Relaxed structures from a DFT study of Cp adsorbed on Ni-terminated δ-Ni2Si(100) (axes b < a < c) precovered with 15.3 Si per nm²

They can include metastable forms and reference structures, such as a clean host or a free molecule. Learned potentials proposed many of the starting structures, and made any amorphous part.

A slab (C5H5Ni48Si40), relaxed in rev-vdW-DF2 with the first 32 atoms held:
98
Lattice="10.2355 0 0 -0.551 10.2207 0 0 0 27.5" pbc="T T F"
Ni 0.311 1.679 6
Ni 7.85 4.234 6
Ni 5.154 6.789 6
Ni 2.457 9.344 6
Ni 4.737 0.949 6.646
Ni 2.041 3.504 6.646
Ni 9.58 6.059 6.646
Ni 6.883 8.614 6.646
Si 9.008 0.055 6.872
Si 6.311 2.61 6.872
Si 3.615 5.165 6.872
Si 0.918 7.72 6.872
Si 2.542 1.332 7.232
Si -0.155 3.887 7.232
Si 7.384 6.443 7.232
Si 4.687 8.998 7.232
Ni 8.507 2.226 7.459
Ni 5.81 4.782 7.459
Ni 3.114 7.337 7.459
Ni 0.417 9.892 7.459
Ni 6.777 0.401 8.104
Ni 4.081 2.956 8.104
Ni 1.384 5.511 8.104
Ni 8.923 8.067 8.104
Ni 0.762 2.154 8.508
Ni 8.3 4.709 8.508
Ni 5.604 7.264 8.508
Ni 2.907 9.819 8.508
Ni 9.268 0.329 9.154
Ni 6.571 2.884 9.154
Ni 3.874 5.439 9.154
Ni 1.178 7.994 9.154
Si 5.003 1.23 9.345
Si 2.305 3.784 9.299
Si 9.845 6.348 9.318
Si 7.156 8.891 9.301
Si 6.059 5.078 9.69
Si 3.371 7.611 9.704
Si 0.699 10.162 9.689
Si 8.764 2.479 9.75
Ni 2.804 1.607 9.926
Ni 0.109 4.173 9.88
Ni 7.65 6.725 9.925
Ni 4.94 9.258 9.906
Ni 7.233 0.826 10.602
Ni 4.532 3.5 10.621
Ni 1.887 6.054 10.688
Ni 9.452 8.618 10.705
Ni 7.759 4.226 11.004
Ni 0.251 1.514 11.112
Ni 5.038 6.67 11.146
Ni 2.307 9.151 11.217
Ni 4.645 0.813 11.626
Ni 1.954 3.5 11.562
Ni 9.514 5.993 11.558
Ni 6.916 8.557 11.552
Si 6.175 2.486 11.892
Si 2.389 1.268 12.137
Si 9.978 3.788 12.099
Si 3.551 5.074 12.089
Si 0.813 7.626 12.115
Si 4.714 8.859 12.126
Si 7.302 6.358 12.168
Si 8.457 10.218 12.153
Ni 8.358 2.246 12.369
Ni 5.86 4.639 12.657
Ni 3.215 7.254 12.901
Ni 3.935 2.829 13.02
Ni 6.807 0.219 13.088
Ni 1.172 5.464 13.114
Ni 8.85 7.906 13.114
Ni 0.408 9.937 13.051
Si 2.564 9.357 13.637
Si 5.121 6.51 13.94
Si 1.791 3.372 13.966
Si 4.774 0.797 14.108
Si 7.637 3.838 14.107
Si 9.268 5.644 14.206
Si 6.746 8.328 14.195
Si 0.525 1.446 14.586
Si 8.338 1.587 14.604
Si 1.883 7.015 14.733
Si 5.44 4.382 15.04
Si 0.282 8.771 15.088
Si 3.753 2.661 15.276
Si 6.676 0.1 15.502
Si 8.562 7.492 15.542
Si 1.032 4.998 15.579
C 1.281 1.194 16.351
C 0.772 9.89 16.644
C 2.712 1.755 16.712
H 0.559 1.687 17.024
C 3.433 0.558 17.241
C 2.146 9.654 17.178
H 0.005 9.6 17.385
H 2.631 2.561 17.464
H 2.491 8.672 17.513
H 4.456 0.607 17.617

A slab (C5H5Ni48Si40), relaxed in rev-vdW-DF2 with the first 32 atoms held:
98
Lattice="10.2355 0 0 -0.551 10.2207 0 0 0 27.5" pbc="T T F"
Ni 0.311 1.679 6
Ni 7.85 4.234 6
Ni 5.154 6.789 6
Ni 2.457 9.344 6
Ni 4.737 0.949 6.646
Ni 2.041 3.504 6.646
Ni 9.58 6.059 6.646
Ni 6.883 8.614 6.646
Si 9.008 0.055 6.872
Si 6.311 2.61 6.872
Si 3.615 5.165 6.872
Si 0.918 7.72 6.872
Si 2.542 1.332 7.232
Si -0.155 3.887 7.232
Si 7.384 6.443 7.232
Si 4.687 8.998 7.232
Ni 8.507 2.226 7.459
Ni 5.81 4.782 7.459
Ni 3.114 7.337 7.459
Ni 0.417 9.892 7.459
Ni 6.777 0.401 8.104
Ni 4.081 2.956 8.104
Ni 1.384 5.511 8.104
Ni 8.923 8.067 8.104
Ni 0.762 2.154 8.508
Ni 8.3 4.709 8.508
Ni 5.604 7.264 8.508
Ni 2.907 9.819 8.508
Ni 9.268 0.329 9.154
Ni 6.571 2.884 9.154
Ni 3.874 5.439 9.154
Ni 1.178 7.994 9.154
Si 5.006 1.235 9.326
Si 2.297 3.784 9.266
Si 9.848 6.342 9.326
Si 7.147 8.899 9.283
Si 8.783 2.49 9.671
Si 6.077 5.051 9.749
Si 3.373 7.627 9.693
Si 0.68 10.167 9.701
Ni 2.799 1.606 9.905
Ni 0.101 4.166 9.915
Ni 7.648 6.727 9.897
Ni 4.947 9.288 9.914
Ni 4.539 3.451 10.614
Ni 7.321 0.906 10.695
Ni 1.879 6.049 10.657
Ni 9.406 8.615 10.676
Ni 0.188 1.552 11.09
Ni 7.826 4.042 11.095
Ni 5.007 6.706 11.136
Ni 2.319 9.2 11.171
Ni 1.99 3.516 11.522
Ni 6.844 8.578 11.519
Ni 4.651 0.881 11.599
Ni 9.451 5.983 11.575
Si 6.254 2.481 11.982
Si 0.783 7.62 12.02
Si 2.416 1.329 12.127
Si 9.998 3.776 12.149
Si 3.538 5.093 12.053
Si 7.276 6.404 12.125
Si 4.629 8.898 12.129
Si 8.375 10.178 12.167
Ni 5.859 4.695 12.492
Ni 3.103 7.281 12.841
Ni 0.37 9.916 12.783
Ni 8.516 2.159 12.854
Ni 6.708 0.187 13.132
Ni 4.029 2.896 13.072
Ni 1.146 5.474 13.084
Ni 8.764 7.981 13.104
Si 2.403 9.336 13.632
Si 5.03 6.543 13.827
Si 0.335 1.652 13.914
Si 1.924 3.432 13.975
Si 4.535 0.819 14.108
Si 7.513 3.936 14.06
Si 9.205 5.659 14.144
Si 6.611 8.328 14.226
Si 1.746 7.092 14.714
Si 5.236 4.352 14.759
Si 0.035 8.797 14.882
Si 7.713 1.62 14.964
Si 3.707 2.695 15.489
Si 0.951 5.034 15.535
Si 8.421 7.431 15.508
Si 5.61 10.169 15.559
C 0.255 1.34 15.815
H 0.968 2.073 16.234
C 0.098 10.15 16.297
C 9.081 1.623 16.366
H 1.14 10.13 16.667
H 9.01 2.64 16.794
C 8.883 0.553 17.394
C 9.322 9.861 17.367
H 9.391 8.996 18.028
H 8.029 0.528 18.071

A slab (C5H5Ni48Si40), relaxed in rev-vdW-DF2 with the first 32 atoms held:
98
Lattice="10.2355 0 0 -0.551 10.2207 0 0 0 27.5" pbc="T T F"
Ni 0.311 1.679 6
Ni 7.85 4.234 6
Ni 5.154 6.789 6
Ni 2.457 9.344 6
Ni 4.737 0.949 6.646
Ni 2.041 3.504 6.646
Ni 9.58 6.059 6.646
Ni 6.883 8.614 6.646
Si 9.008 0.055 6.872
Si 6.311 2.61 6.872
Si 3.615 5.165 6.872
Si 0.918 7.72 6.872
Si 2.542 1.332 7.232
Si -0.155 3.887 7.232
Si 7.384 6.443 7.232
Si 4.687 8.998 7.232
Ni 8.507 2.226 7.459
Ni 5.81 4.782 7.459
Ni 3.114 7.337 7.459
Ni 0.417 9.892 7.459
Ni 6.777 0.401 8.104
Ni 4.081 2.956 8.104
Ni 1.384 5.511 8.104
Ni 8.923 8.067 8.104
Ni 0.762 2.154 8.508
Ni 8.3 4.709 8.508
Ni 5.604 7.264 8.508
Ni 2.907 9.819 8.508
Ni 9.268 0.329 9.154
Ni 6.571 2.884 9.154
Ni 3.874 5.439 9.154
Ni 1.178 7.994 9.154
Si 5.003 1.228 9.305
Si 2.296 3.785 9.287
Si 7.153 8.887 9.291
Si 9.854 6.339 9.366
Si 8.781 2.488 9.723
Si 6.058 5.065 9.723
Si 3.367 7.631 9.694
Si 0.686 10.159 9.696
Ni 2.8 1.6 9.895
Ni 0.109 4.166 9.934
Ni 7.659 6.721 9.904
Ni 4.951 9.276 9.896
Ni 7.267 0.861 10.618
Ni 4.512 3.451 10.608
Ni 1.874 6.063 10.674
Ni 9.427 8.588 10.672
Ni 7.824 4.202 10.989
Ni 0.244 1.536 11.121
Ni 5.034 6.741 11.098
Ni 2.312 9.213 11.197
Ni 1.993 3.48 11.544
Ni 4.678 0.898 11.585
Ni 6.888 8.568 11.563
Ni 9.547 5.951 11.66
Si 6.23 2.523 11.886
Si 3.555 5.104 12.023
Si 2.457 1.292 12.11
Si 7.307 6.37 12.115
Si 0.815 7.625 12.066
Si 4.676 8.943 12.112
Si 8.389 10.202 12.074
Si -0.191 3.793 12.186
Ni 5.835 4.689 12.447
Ni 8.407 2.27 12.495
Ni 3.194 7.336 12.81
Ni 0.363 9.933 12.843
Ni 6.72 0.295 13.108
Ni 3.931 2.906 13.095
Ni 1.417 5.392 13.126
Ni 8.847 7.876 13.121
Si 2.475 9.387 13.662
Si 0.032 1.58 13.847
Si 5.134 6.569 13.773
Si 1.79 3.214 14.142
Si 6.709 8.4 14.104
Si 4.639 0.877 14.158
Si 7.433 3.869 14.168
Si 9.009 5.693 14.217
Si 5.177 4.358 14.726
Si 1.939 7.056 14.668
Si 0.175 8.636 14.734
Si 8.068 1.645 14.783
Si 0.675 4.905 15.32
Si 6.47 0.014 15.514
Si 3.701 2.653 15.522
Si 8.442 7.628 15.586
H 3.702 6.469 16.419
C 2.637 6.725 16.518
C 1.682 5.63 16.978
H 2.717 8.889 17.14
C 2.238 7.914 17.248
H 2.146 4.68 17.29
C 0.779 6.288 17.905
C 1.111 7.635 18.03
H -0.061 5.796 18.395
H 0.561 8.365 18.622

A slab (C5H5Ni48Si40), relaxed in rev-vdW-DF2 with the first 32 atoms held:
98
Lattice="10.2355 0 0 -0.551 10.2207 0 0 0 27.5" pbc="T T F"
Ni 0.311 1.679 6
Ni 7.85 4.234 6
Ni 5.154 6.789 6
Ni 2.457 9.344 6
Ni 4.737 0.949 6.646
Ni 2.041 3.504 6.646
Ni 9.58 6.059 6.646
Ni 6.883 8.614 6.646
Si 9.008 0.055 6.872
Si 6.311 2.61 6.872
Si 3.615 5.165 6.872
Si 0.918 7.72 6.872
Si 2.542 1.332 7.232
Si -0.155 3.887 7.232
Si 7.384 6.443 7.232
Si 4.687 8.998 7.232
Ni 8.507 2.226 7.459
Ni 5.81 4.782 7.459
Ni 3.114 7.337 7.459
Ni 0.417 9.892 7.459
Ni 6.777 0.401 8.104
Ni 4.081 2.956 8.104
Ni 1.384 5.511 8.104
Ni 8.923 8.067 8.104
Ni 0.762 2.154 8.508
Ni 8.3 4.709 8.508
Ni 5.604 7.264 8.508
Ni 2.907 9.819 8.508
Ni 9.268 0.329 9.154
Ni 6.571 2.884 9.154
Ni 3.874 5.439 9.154
Ni 1.178 7.994 9.154
Si 4.995 1.22 9.284
Si 2.307 3.78 9.303
Si 9.851 6.345 9.315
Si 7.144 8.895 9.304
Si 8.794 2.474 9.746
Si 6.043 5.081 9.746
Si 3.36 7.622 9.687
Si 0.689 10.152 9.686
Ni 2.793 1.588 9.933
Ni 0.117 4.171 9.898
Ni 7.653 6.729 9.899
Ni 4.93 9.263 9.933
Ni 7.269 0.846 10.599
Ni 4.499 3.47 10.598
Ni 1.882 6.063 10.688
Ni 9.447 8.593 10.688
Ni 7.823 4.205 10.994
Ni 2.33 9.21 11.131
Ni 0.282 1.46 11.177
Ni 4.939 6.747 11.176
Ni 1.985 3.444 11.547
Ni 6.827 8.555 11.547
Ni 4.71 0.92 11.552
Ni 9.533 6.009 11.566
Si 6.253 2.548 11.85
Si -0.202 3.806 12.122
Si 3.482 5.117 12.109
Si 7.307 6.391 12.123
Si 0.837 7.634 12.132
Si 8.417 10.139 12.111
Si 2.505 1.22 12.191
Si 4.579 8.955 12.191
Ni 8.446 2.228 12.429
Ni 5.816 4.72 12.428
Ni 3.066 7.389 12.96
Ni 0.474 9.845 12.965
Ni 6.774 0.26 13.065
Ni 3.941 2.945 13.065
Ni 1.247 5.397 13.099
Ni 8.818 7.923 13.1
Si 0.124 1.551 13.822
Si 5.038 6.595 13.819
Si 4.723 0.932 14.02
Si 7.499 3.862 14.021
Si 1.784 3.283 14.132
Si 9.144 5.598 14.127
Si 6.679 8.346 14.133
Si 2.54 9.428 14.103
Si 8.126 1.621 14.697
Si 5.226 4.368 14.696
Si 1.85 6.928 15
Si 0.083 8.603 15.005
Si 6.509 0.064 15.475
Si 3.759 2.668 15.475
Si 0.751 4.932 15.517
Si 8.382 7.403 15.518
C 2.424 9.298 16.052
C 2.721 7.855 16.506
C 0.969 9.513 16.514
H 3.119 10.03 16.507
H 3.784 7.61 16.639
H 1.218 0.34 16.656
C 1.819 7.665 17.679
C 0.835 8.595 17.683
H 1.898 6.826 18.37
H -0.004 8.624 18.379

A slab (C5H5Ni48Si40), relaxed in rev-vdW-DF2 with the first 32 atoms held:
98
Lattice="10.2355 0 0 -0.551 10.2207 0 0 0 27.5" pbc="T T F"
Ni 0.311 1.679 6
Ni 7.85 4.234 6
Ni 5.154 6.789 6
Ni 2.457 9.344 6
Ni 4.737 0.949 6.646
Ni 2.041 3.504 6.646
Ni 9.58 6.059 6.646
Ni 6.883 8.614 6.646
Si 9.008 0.055 6.872
Si 6.311 2.61 6.872
Si 3.615 5.165 6.872
Si 0.918 7.72 6.872
Si 2.542 1.332 7.232
Si -0.155 3.887 7.232
Si 7.384 6.443 7.232
Si 4.687 8.998 7.232
Ni 8.507 2.226 7.459
Ni 5.81 4.782 7.459
Ni 3.114 7.337 7.459
Ni 0.417 9.892 7.459
Ni 6.777 0.401 8.104
Ni 4.081 2.956 8.104
Ni 1.384 5.511 8.104
Ni 8.923 8.067 8.104
Ni 0.762 2.154 8.508
Ni 8.3 4.709 8.508
Ni 5.604 7.264 8.508
Ni 2.907 9.819 8.508
Ni 9.268 0.329 9.154
Ni 6.571 2.884 9.154
Ni 3.874 5.439 9.154
Ni 1.178 7.994 9.154
Si 5.001 1.229 9.325
Si 2.303 3.785 9.296
Si 9.846 6.341 9.311
Si 7.147 8.89 9.28
Si 8.779 2.479 9.731
Si 6.052 5.069 9.729
Si 3.365 7.621 9.695
Si 0.695 10.161 9.693
Ni 2.799 1.602 9.917
Ni 0.112 4.167 9.896
Ni 7.65 6.725 9.902
Ni 4.938 9.27 9.907
Ni 7.253 0.854 10.616
Ni 4.51 3.465 10.617
Ni 1.884 6.049 10.675
Ni 9.442 8.606 10.68
Ni 7.817 4.197 10.987
Ni 0.255 1.518 11.136
Ni 5.006 6.723 11.135
Ni 2.325 9.186 11.201
Ni 6.866 8.568 11.526
Ni 4.666 0.873 11.611
Ni 1.986 3.49 11.56
Ni 9.51 6.002 11.558
Si 6.217 2.513 11.895
Si 2.448 1.29 12.14
Si 10.01 3.813 12.121
Si 3.537 5.09 12.081
Si 7.31 6.395 12.136
Si 0.815 7.622 12.077
Si 4.671 8.908 12.133
Si 8.392 10.179 12.088
Ni 8.412 2.253 12.451
Ni 5.859 4.695 12.469
Ni 3.17 7.286 12.874
Ni 0.377 9.914 12.898
Ni 6.741 0.247 13.104
Ni 3.961 2.895 13.101
Ni 1.193 5.432 13.102
Ni 8.815 7.943 13.088
Si 2.495 9.364 13.647
Si 0.084 1.626 13.813
Si 5.105 6.543 13.857
Si 1.818 3.331 14.104
Si 7.547 3.895 14.109
Si 4.668 0.855 14.163
Si 9.23 5.668 14.152
Si 6.726 8.347 14.177
Si 8.094 1.637 14.719
Si 5.267 4.332 14.747
Si 1.813 7.04 14.702
Si 0.218 8.844 14.99
Si 6.516 0.024 15.525
Si 3.729 2.673 15.515
Si 8.556 7.517 15.527
Si 0.93 5.035 15.578
H 1.732 0.664 16.162
C 0.703 9.972 16.554
H 9.435 0.574 17.11
H 2.569 8.77 17.088
C 1.553 9.06 17.358
C -0.518 10.147 17.378
C 0.849 8.658 18.458
C -0.43 9.335 18.472
H 1.191 7.949 19.211
H 9.037 9.206 19.234
